DFT results

When As2TeSe2 (R3m) is calculated with r²SCAN+rVV10 (remark: has imaginary modes), the most imaginary phonon frequency is -32 cm-1 and the highest phonon frequency is 236 cm-1.

We ran r²SCAN+SOC on Ba₂SnTe₂S₂ (P2₁/m) (remark: The undoped crystal's own electrons and holes change the coefficient by 10 μV/K or more up to 10¹⁸ per cm³ at 900 K, and the second set's often at heavier doping and lower temperature too. Those values hang on the gap, and on giving electrons and holes the same relaxation time. r2SCAN usually makes a gap too narrow. HSE06 gives these bands a gap of 1.30 eV) and found that its undoped Seebeck coefficient (600 K) is -261 μV/K and its undoped Seebeck coefficient (900 K) is -240 μV/K.